First-principles data

Formula	Symmetry	System	Theory	Remark	Marcus capture barrier (electron capture at charge 0) [eV]	Marcus capture barrier (hole capture at charge -1) [eV]
4H-SiC	P63mc	vacancy–Sc complex (VC–ScSi), at the h site of C and the k site of Si, spin moment 1 μB in charge state 0 and 0 μB in charge state -1	r²SCAN	the spin is unsure; such barriers missed their lab check, and real ones can be far lower	0.16	1.07